Within r2SCAN+rVV10, BiPtS3 in P3, No. 143 is found to have a volume of 22.5 Å³ per atom.

CoZn2Si in P21, No. 4 was studied in r2SCAN meta-GGA, where its volume equals 12.6 Å³ per atom.

Within r2SCAN+rVV10, Na5Y3Bi2O10 in C2/m, No. 12 is found to have a volume of 14.2 Å³ per atom.

Within r2SCAN meta-GGA, InThMo2N5 in P3 is found to have a volume of 13.4 Å³ per atom.